Simulation summary

Compound  Symmetry  Case  Functional  Remark  Result
Ba2SrSO6  Fm-3m  -  r²SCAN  doubtful  hole mass (harmonic mean over directions) 2.207 m_e
GeSi2O6  C2, monoclinic  -  PBEsol+D3(BJ)  doubtful  hole mass (harmonic mean over directions) 3.361 m_e
ordered Sn0.25Ge0.75O2  Immm, orthorhombic  -  PBEsol  -  hole mass (harmonic mean over directions) 1.315 m_e
ordered W0.25Mo0.75Se0.5Te1.5  P3m1, trigonal  -1.2% biaxial strain in the (0001) plane  r2SCAN+rVV10  -  hole mass (harmonic mean over directions) 0.726 m_e; energy relative to the unstrained cell 3.806 meV/atom; mean in-plane stress, positive in tension -2.133 GPa
ordered InTe0.25Se0.5S0.25  P3m1, trigonal  -  PBE+D3(BJ)  doubtful: the gap is so narrow that the bands may be inverted  hole mass (harmonic mean over directions) 0.162 m_e
Al3YO6  R3, rhombohedral  -  LDA  doubtful  hole mass (harmonic mean over directions) 1.044 m_e
Mg2Na2CS  P4mm, tetragonal  -1.5% biaxial strain in the (001) plane  PBEsol  doubtful  hole mass (harmonic mean over directions) 1.533 m_e
Nb2Ba2O7  Cmc2_1, orthorhombic  on the lattice of Sr2Nb2O7  PBEsol  -  hole mass (harmonic mean over directions) 1.621 m_e